DFT results

PrP<sub>3</sub>O<sub>9</sub> in C222<sub>1</sub>, (110) surface plane, outermost layer PrO, subsurface 2 O, from the bulk band edges
functional: r²SCAN
remark: 4f levels left out
ionization energy: 6.90 eV

C<sub>2</sub>H<sub>4</sub>CdN<sub>8</sub>O<sub>2</sub> in P-1, point defect Vac<sub>N</sub>, 2i, frac. coords. 0.24 0.89 1.0, atomic μ fixed by the host's decomposition phases
functional: r2SCAN+rVV10 with HSE06 band edges
formation energy with Fermi level at valence band top (charge +1): 2.20 eV
formation energy with Fermi level at valence band top (charge 0): 3.02 eV
formation energy with Fermi level at valence band top (charge -1): 6.03 eV

rutile GeO<sub>2</sub> in P4<sub>2</sub>/mnm, Vac<sub>Ge</sub>-Vac<sub>O</sub> pair
functional: HSE
remark: v_Ge–v_O(+2) can rearrange into a lower defect; the host may rearrange around v_Ge–v_O(+2); a lower state of v_Ge–v_O(+2) may be missing; v_Ge–v_O can rearrange into a lower defect; v_Ge(0) can rearrange into a lower defect; the host may rearrange around v_Ge(0); v_Ge can rearrange into a lower defect
binding energy (positive if they attract) (Fermi level at the valence band's top): 2.15 eV

Ti<sub>3</sub>WP<sub>6</sub>O<sub>24</sub> in R3, point defect Cl<sub>O</sub>, Wyck. 9b, frac. coords. 0.18 0.72 0.83
functional: HSE
remark: further charges may be stable
transition level above valence band (+1/0): 3.09 eV
transition level below conduction band (+1/0): 0.84 eV

Na2AuSb in Cmcm, Mg on Na's site
functional: HSE
remark: further charges may be stable
transition level above valence band (+1/0): 0.67 eV
transition level below conduction band (+1/0): 0.00 eV

zinc-blende GaAs, boron hopping between interstitial positions, q = -1
functional: RPA+ on r2SCAN's orbitals
migration barrier (in all three dimensions): 0.85 eV

BaAg2BiP in P4/nmm, (100) surface, ending in BaAg2BiP over BaAg2BiP
functional: r2SCAN+rVV10
outer atoms move out from slab middle (Ba): -0.20 Å
outer atoms move out from slab middle (Bi): 0.19 Å
outer atoms move out from slab middle (P): -0.14 Å

Zr<sub>3</sub>CrSe<sub>8</sub> in R-3m
functional: r2SCAN+rVV10
layer net moment: 2.73 μB per formula unit
layer thickness between outermost nuclei: 3.26 Å
layer spacing in the crystal: 6.27 Å
shortest contact between layers: 3.73 Å

AlPd<sub>2</sub>Ca<sub>2</sub> in C2/c, (100) surface plane, outermost layer Ca, subsurface Pd
functional: r²SCAN
surface energy: 0.96 J/m²

4H-SiC, C<sub>Si</sub>-O<sub>i</sub> pair
functional: HSE
remark: C_Si–O_i(+1) can rearrange into a lower defect; C_Si–O_i can rearrange into a lower defect
metastable transition level above valence band (+2/+1): 0.10 eV
metastable transition level below conduction band (+2/+1): 3.04 eV

Zr<sub>3</sub>Ca<sub>2</sub>O<sub>8</sub> in C2/m, point defect F<sub>O</sub>, Wyckoff 4i, x = 0.4, y = 0, z = 0.57, growth conditions giving the defect its lowest formation energy
functional: r2SCAN with HSE06 band edges
remark: further charges may be stable
formation energy with Fermi level in mid gap: -1.16 eV

MnV4Se8 in F-43m, (111) surface, ending in V over 3 Se, from the bulk band edges
functional: r²SCAN
ionization energy: 4.35 eV

AlK<sub>2</sub>F<sub>5</sub> in P4/mmm, (100) surface plane, outermost layer a half layer of K, subsurface 2 F
functional: r²SCAN
tensile surface stress averaged over directions: -0.1 N/m

m-HfO<sub>2</sub>, Ti<sub>Hf</sub>-O<sub>i</sub> pair
functional: HSE
net spin moment (charge +2): 0 μB
net spin moment (charge +1): 1 μB
net spin moment (charge 0): 0 μB
net spin moment (charge -2): 0 μB
net spin moment (charge -3): 1 μB
net spin moment (charge -4): 2 μB

NiTa<sub>4</sub>P in P4/mcc, (101) surface plane, outermost layer 2 Ta, subsurface NiP
functional: r²SCAN
outer atoms move out from slab middle (Ta): -0.20 Å

ScSbTe<sub>3</sub> in Pnma, point defect H<sub>i</sub>, optimal growth conditions for forming the defect
functional: r2SCAN+rVV10 with HSE06 band edges
formation energy with Fermi level at valence band top (charge +1): 1.12 eV
formation energy with Fermi level at valence band top (charge 0): 2.02 eV
formation energy with Fermi level at valence band top (charge -1): 2.24 eV

MgZn3S4 in I-42m, (110) surface, ending in Zn2S2 over MgZnS2, from the bulk band edges
functional: r²SCAN
ionization energy: 6.64 eV

cubic NiP2 in Pa-3, (100) surface, ending in P over Ni
functional: r²SCAN
surface energy: 1.14 J/m²

In4As3P in Pmm2, neutral P vacancy, P-rich
functional: r2SCAN+rVV10
unrelaxed formation energy: 2.71 eV

ZnNaP in P4/nmm, point defect Mg<sub>Na</sub>, optimal growth conditions for forming the defect
functional: r2SCAN with HSE06 band edges
formation energy with Fermi level at valence band top (charge +1): 0.15 eV
formation energy with Fermi level at valence band top (charge 0): 1.90 eV

Mg(Ta<sub>x</sub>Bi<sub>1−x</sub>)<sub>2</sub>O<sub>6</sub> (x = 0.25) in P4<sub>2</sub>/mnm, random solid solution
functional: HSE
calculated gap bowing: 1.19 eV

Ti2ZnN in P63/mmc, (10-11) surface, ending in N over Zn
functional: r²SCAN
work function: 4.08 eV

Cd<sub>3</sub>Mg<sub>2</sub>TeS<sub>4</sub> in I-4m2, point defect Vac<sub>S</sub>, crystallographic site 4f, (x, y, z) = (0, 0.5, 0.64)
functional: r2SCAN+rVV10 with HSE06 band edges
remark: further charges may be stable
transition level above valence band (+2/0): 0.48 eV
transition level below conduction band (+2/0): 1.29 eV

Mg14CdZnO16 in Pmmm, (001) surface, ending in Mg2CdZnO4 over Mg4O4, from the bulk band edges
functional: r²SCAN
electron affinity: 0.70 eV

ZrHfO<sub>4</sub> in P-1, point defect Vac<sub>O</sub>, Wyckoff 2i, x = 0.43, y = 0.17, z = 0.34, growth conditions giving the defect its lowest formation energy
functional: r2SCAN with HSE06 band edges
remark: further charges may be stable
formation energy with Fermi level at valence band top (charge +2): -6.30 eV
formation energy with Fermi level at valence band top (charge +1): -2.82 eV
formation energy with Fermi level at valence band top (charge 0): 1.22 eV

SrLiSb in Pnma, (100) surface plane, outermost layer a half layer of Sr, subsurface Li, Sb, Sb, Li, 2 Sr and Li
functional: r2SCAN+rVV10
remark: The ionisation energy lies outside the usual range, so it may be wrong
outer atoms move out from slab middle (Sr): -0.30 Å

orthorhombic MgSiN2 in Pna21, N on Si's site
functional: r2SCAN with HSE06 band edges
zero phonon line (hole capture at charge -1): 2.86 eV
relaxation energy (hole capture at charge -1): 1.01 eV
mean phonon energy (hole capture at charge -1): 67 meV
lower bound on the Huang Rhys factor (hole capture at charge -1): 14.9
classical barrier to nonradiative capture (hole capture at charge -1): 0.85 eV
emission peak if radiative (hole capture at charge -1): 1.85 eV

InPt in C2/m, (51-1) surface plane, outermost layer PtIn<sub>2</sub>, subsurface Pt
functional: r²SCAN
work function: 4.57 eV

PuSb<sub>2</sub> in Cmce, (001) surface plane, outermost layer Sb, subsurface Pu
functional: r2SCAN+rVV10
outer atoms move out from slab middle (Sb): -0.10 Å

AgAuIn2O4 in P-6m2, Au vacancy
functional: HSE
transition level above valence band (0/-1): 0.21 eV
transition level below conduction band (0/-1): 0.52 eV

monoclinic ZrO<sub>2</sub>, C<sub>O</sub>-Cl<sub>O</sub> pair
functional: PBE0
remark: a level of C_O–Cl_O may be missing
metastable transition level above valence band (+5/+4): 2.83 eV

BaB2Se6 in Cmce, Ba vacancy
functional: r2SCAN with HSE06 band edges
remark: further charges may be stable
transition level above valence band (0/-2): 0.61 eV
transition level below conduction band (0/-2): 2.11 eV